DFT results

| compound | case | method | remark | length of the longest Ni-N bond within the adsorbed species [Å] |
|---|---|---|---|---|
| Ni(CH3CH(CH2)NC(CH3)NCH(CH3)CH3)(iPr-amd) adsorbed on Ni/Si-terminated NiSi(010) (axes b < a < c) | iPr-amd: N,N'-diisopropylacetamidinate | rev-vdW-DF2 | the surface itself rearranges; some starts fell apart, so it may be short-lived | 2.12 |